First-principles data

amorphous In-Ga-Zn oxide (In:Ga:Zn = 5:1:3), O atom (bonded to 3 In and 1 Zn at 2.04 to 2.26 Å), defect-free, quenched sample 5 by r²SCAN (remark: such values missed their lab check; a learned potential made the glass) => ¹⁷O quadrupole coupling constant (C_Q) 1.61 MHz, ηQ 0.70
amorphous phase of In-Ga-Zn-O with 3:2:1 cation stoichiometry, O atom (bonded to 2 In, 1 Ga and 1 Zn; 2.50 Å from the defect) at interstitial H (charge -1; as H on metal; nearest metals Ga at 1.7 Å, Ga at 1.9 Å, Ga at 2.8 Å, Ga at 2.9 Å and In at 3.3 Å) by LAK on r²SCAN geometries (remark: such values missed their lab check; a learned potential made the glass; usually not the lowest form at this charge) => ¹⁷O quadrupole coupling constant (C_Q) -1.96 MHz